| crystal | symmetry | system | method | local magnetic moment on S [μB] |
|---|---|---|---|---|
| cubic Ni | Fm-3m | adsorbed S* on the (111) facet, unreconstructed, with the A step (close-packed, with a square microfacet), on the vicinal (557) surface with terraces 12.0 Å wide, one S per 7.3 Å of step, with S at the step, bonded to 2 Ni of the step's foot, 2 Ni of the step's edge and 1 Ni of the terrace | DFT-PBEsol | 0.0 |